- CoH(PF$_3$)$_4$* → Co(PF$_3$)$_4$* + H* on I-precovered Co/Si-terminated CoSi(100) (3.8 I/nm²), 1.56 nm² cell: rev-vdW-DF2 (remark: this method missed its lab check on clean surfaces' barriers; the search may have missed a lower arrangement of the layer) activation barrier from the adsorbed reactant 0.79 eV
- Hf(HBr)(NH$_2$)Br$_3$* dissociation into Hf(NH$_2$)Br$_3$* and HBr* on the Hf/N-terminated HfN(100) surface: rev-vdW-DF2 (remark: this method missed its lab check; freeing the products takes more than this barrier; a reactant or product has no intact minimum) activation barrier from the adsorbed reactant 0.17 eV
- I elimination from cyclo[CH(SiI$_2$)CHCHCHCH]* to cyclo[CH(SiI)CHCHCHCH]* + I* on HfSi(210) with Si termination (axes b < c < a): rev-vdW-DF2 (remark: this method missed its lab check) activation barrier from the adsorbed reactant 0.02 eV
- Ir(CH$_2$CHCH$_2$)(CO)$_3$* → Ir(CH$_2$CCH$_2$)(CO)$_3$* + H* on Ir(111) already carrying 5.6 × 10¹⁴ NH/cm², 1.61 nm² cell: rev-vdW-DF2 (remark: this method missed its lab check on clean surfaces' barriers; a bond is so stretched that an adsorbate may be little more than its pieces; a ligand is bound by another atom than usual; the layer rearranges into a higher form than its reference, and a lower one may exist; an adsorbed state may be short-lived; the layer has a lower arrangement that the search missed; the search may have missed a lower arrangement of the layer) activation barrier from the adsorbed reactant 0.31 eV
- elementary reaction SiHCl$_3$* → SiHCl$_2$* + Cl* on the Si-terminated (111) surface of C54-phase TiSi$_2$ at a preadsorbed F coverage of 13.2 nm⁻², 1.36 nm² cell: rev-vdW-DF2 (remark: this method missed its lab check on clean surfaces' barriers; the surface itself rearranges; the layer rearranges into a lower form than its reference; counts from the reactant's rearranged layer; the search may have missed a lower arrangement of the layer; may include a further rebuilding of the surface; the layer is metastable; further bonds break past the saddle) activation barrier from the adsorbed reactant 2.66 eV
- (CH3)2NNH2* → CH3N(CH2)NH2* + H* on Ru(0001) with 1.9 chd per nm², 1.59 nm² cell, chd: 1,3-cyclohexadiene: rev-vdW-DF2 (remark: this method missed its lab check on clean surfaces' barriers) activation barrier from the adsorbed reactant 0.54 eV
- reaction AlH3(N(CH3)3)* → AlH2(N(CH3)3)* + H* on Al/Sc-terminated Al3Sc(111) precovered with 3.4 N(CH3)2 per nm², 1.16 nm² cell: rev-vdW-DF2 (remark: this method missed its lab check on clean surfaces' barriers; the layer rearranges into a higher form than its reference, and a lower one may exist; an adsorbed state may be short-lived) activation barrier from the adsorbed reactant 0.09 eV
- the reaction tmeda* → CH3N(CH2)CH2CH2N(CH3)CH3* + H* on Co/Si-terminated CoSi2(110), tmeda: tetramethylethylenediamine: RPBE//rev-vdW-DF2 (remark: the reactant is unbound in this method, so this means little) activation barrier from the adsorbed reactant 0.91 eV
- CH$_2$(ads) → CH(ads) + H(ads) on the Rh(100) surface: rev-vdW-DF2 (remark: this method missed its lab check) activation barrier from the adsorbed reactant 0.02 eV
- cyclo[CCHCHCHCHCH]* → CHCHCHCHCHC* on Co(0001): r2SCAN+rVV10//rev-vdW-DF2 (remark: the same calculation in rev-vdW-DF2 missed its lab check) activation barrier from the adsorbed reactant 0.86 eV
- reaction Ni(EtCp)2* → Ni(EtCp)* + (EtCp)* on Al/Ni-terminated NiAl(110) precovered with 2.4 (EtCp) per nm², 1.64 nm² cell: optB88-vdW//rev-vdW-DF2 (remark: the same calculation in rev-vdW-DF2 missed its lab check on clean surfaces' barriers; the layer rearranges into a higher form than its reference, and a lower one may exist; the search may have missed a lower arrangement of the layer; DFT didn't follow the whole path; the saddle is mainly another motion than the bond's breaking) activation barrier from the adsorbed reactant 2.43 eV, energy of the transition state relative to the gas-phase reactant 1.23 eV
- the reaction CCHCHCHCHCC* → CHCHCHC* + CHCC* on Al/Cu-terminated θ-CuAl2(101): r2SCAN+rVV10//rev-vdW-DF2 (remark: the same calculation in rev-vdW-DF2 missed its lab check; the surface itself rearranges; the barrier may be far too high, as the path may not begin at the reactant's lowest pose) activation barrier from the adsorbed reactant 1.20 eV
- reaction Mo(N(CH3)2)* → Mo(CH3NCH2)* + H* on Mo/Si-terminated tetragonal MoSi2(110): rev-vdW-DF2 (remark: this method missed its lab check; the barrier may be too low, as DFT didn't follow the whole path) activation barrier from the adsorbed reactant 0.60 eV
- the reaction AlH(CH3)2F* → AlH(CH3)2* + F* on Al/Ru-terminated RuAl(110): r2SCAN+rVV10//rev-vdW-DF2 (remark: the same calculation in rev-vdW-DF2 missed its lab check; the barrier may be too low, as DFT didn't follow the whole path; the slab's lower magnetic state isn't used) activation barrier from the adsorbed reactant 0.78 eV
- reaction Al(CH3)2Cl* → Al(CH3)Cl* + CH3* on Al-terminated γ-TiAl(110) precovered with 17.5 F per nm², 1.37 nm² cell: RPBE//rev-vdW-DF2 (remark: the surface itself rearranges; the layer has a lower arrangement that the search missed; the barrier may be too high, as the path starts above the reactants' lowest state; the search may have missed a lower arrangement of the layer; may include a further rebuilding of the surface; DFT didn't follow the whole path) activation barrier from the adsorbed reactant 1.22 eV
- the reaction SiH3CH3* → SiH2CH3* + H* on Ni/Si-terminated NiSi(111) precovered with 6.9 Cl per nm², 1.16 nm² cell: r2SCAN+rVV10//rev-vdW-DF2 (remark: the same calculation in rev-vdW-DF2 missed its lab check on clean surfaces' barriers; the saddle has no imaginary mode on a rigid slab; the surface itself rearranges) activation barrier from the adsorbed reactant 0.10 eV
- CCHCHCHCC* → CCHCHCHC* + C* step on the Si-terminated (210) surface of TiSi (axes b < c < a): r2SCAN+rVV10//rev-vdW-DF2 (remark: the same calculation in rev-vdW-DF2 missed its lab check) activation barrier from the adsorbed reactant 1.29 eV
- reaction TaH(NH3)Cp2* → TaH(NH2)Cp2* + H* on N-terminated ε-TaN(10-11): rev-vdW-DF2 (remark: this method missed its lab check; an adsorbate's ring lies on the surface, and has nearly left its metal) activation barrier from the adsorbed reactant 0.68 eV
- reaction Mo(PhEt)2* → Mo(PhEt)* + PhEt* on Mo(321) precovered with 9.0 NH per nm², 1.67 nm² cell, PhEt: ethylbenzene: optB88-vdW//rev-vdW-DF2 (remark: the same calculation in rev-vdW-DF2 missed its lab check on clean surfaces' barriers; the saddle has no imaginary mode on a rigid slab; the layer rearranges into a higher form than its reference, and a lower one may exist; the search may have missed a lower arrangement of the layer; getting through the layer probably has a higher barrier) activation barrier from the adsorbed reactant 0.35 eV, energy of the transition state relative to the gas-phase reactant -0.55 eV
- CH$_3$CH(CH$_2$)CH$_3$ ligand loss, Al(CH$_3$CH(CH$_2$)CH$_3$)2(C5H5)(ads) → Al(CH$_3$CH(CH$_2$)CH$_3$)(C5H5)(ads) + CH$_3$CH(CH$_2$)CH$_3$(ads), on the Al-terminated Ni$_2$Al$_3$(10$\bar{1}$1) surface: RPBE//rev-vdW-DF2 (remark: an adsorbate's ring lies on the surface, and has nearly left its metal) activation barrier from the adsorbed reactant 0.42 eV
- reaction Al(iPr-amd)(CH3)* → Al(CH3)* + iPr-amd* on Al/Cu-terminated η2-CuAl(001) (axes b < c < a), iPr-amd: N,N'-diisopropylacetamidinate: RPBE//rev-vdW-DF2 (remark: the barrier may be far too high, as the path may not begin at the reactant's lowest pose) activation barrier from the adsorbed reactant 1.07 eV
- reaction Zr(N(CH3)2)4* → Zr(CH3NCH2)(N(CH3)2)3* + H* on Al-terminated D023-ZrAl3(110): optB88-vdW//rev-vdW-DF2 (remark: the same calculation in rev-vdW-DF2 missed its lab check; the barrier may be too low, as DFT didn't follow the whole path) activation barrier from the adsorbed reactant 0.83 eV, energy of the transition state relative to the gas-phase reactant -1.84 eV